We ran HISS on the neutral As self-interstitial (As_i) in monoclinic In6PAs2Sb3 (Cm, no. 8) (24-atom cell) (remark: doubtful: the moment doesn't fit the electron count, so bands are partly filled on this k-mesh) and found that its computed highest occupied to lowest unoccupied eigenvalue gap is 0.000 eV, its total magnetization of the cell is 0.500 μ_B and its maximum atom-resolved spin moment is 0.247 μ_B.

When the (001) tetragonal NaMgSb surface (P4/nmm, no. 129) (7.6 Å film) is calculated with HSE06@PBE, the computed band-gap energy is 1.80 eV.

When Pt substituting for Zr in ZrO2 (Pca21) (1 in 16) is calculated with DFT-HSE06, the computed largest energy gap near the Fermi level is 4.177 eV and the computed highest occupied to lowest unoccupied eigenvalue gap is 4.177 eV. As measured, undoped ZrO2 (phase not stated) has a band gap of 5.8 eV (indirect).

We ran revPBE0 on monoclinic Cd2SnBr6 (C2/m, no. 12) and found that its computed largest energy gap near the Fermi level is 3.895 eV and its computed highest occupied to lowest unoccupied eigenvalue gap is 3.895 eV.

We ran DFT-PBEsol on monoclinic Co2NiCu3Al6 (Cm, no. 8) and found that its lattice parameter a is 8.177 Å, its unit-cell parameter b is 5.763 Å and its c is 6.486 Å.

We ran DFT-HSE06 on Ag substituting for Mn in MnZn2WO6 (R3) (1 in 4) (remark: not the ground state; doubtful: it includes the strain energy of another functional's geometry) and found that its energy of substitution is 5.14 eV.

We ran N12 on monoclinic Ti2W (P21/m, no. 11) (remark: doubtful: it includes the strain energy of another functional's geometry) and found that its ΔEf is 0.01 eV/atom.

When the (110) tetragonal GeSi2 surface (I41/amd, no. 141) (8.3 Å film, hydrogen-capped) is calculated with DFT-PBEsol, the CBM depth below vacuum is 3.61 eV.

When the (100) triclinic CuTa2O6 surface (P-1, no. 2) (10.9 Å film) is calculated with DFT-PBEsol (remark: not the ground state), the ionisation energy is 5.64 eV.

We ran PET-OMat-S (machine-learned potential) on the (11-20) rhombohedral BaMg2Zn2Ge2 surface (R-3m, no. 166) (4.5 Å film) and found that its surface energy σ is 0.48 J/m^2.

When cubic Ba2LaRhO6 (Fm-3m, no. 225) is calculated with MACE-MPA-0 (machine-learned potential), the ΔEf is -2.39 eV/atom.

We ran r²SCAN+rVV10 on a sheet of tetragonal HfTaSe (P4/nmm, no. 129) (2 layers) and found that its work function φ is 4.05 eV.

When the (010) monoclinic Rb2AgCl7 surface (C2/m, no. 12) (10.3 Å film) is calculated with HISS, the computed direct band gap is 2.172 eV.

When Ag substituting for Cu (site 2 of 2) in Cu2I3 (Cc) (1 in 12) is calculated with DFT-PBEsol, the electronic DOS in a window of about ±0.4 eV centered on the Fermi energy is 0.778 states/eV per atom.

When the (11-20) trigonal RbGaSbH surface (P3m1, no. 156) (10.9 Å film) is calculated with DFT (LDA), the CBM depth below vacuum is 2.78 eV.

We ran SevenNet-l3i5 (machine-learned potential) on MnFe2Ni9 (Cmmm) and found that its G_VRH is 79.61 GPa, its Young's modulus (Voigt–Reuss–Hill average) is 207.8 GPa and its Poisson's ratio (Hill) is 0.305.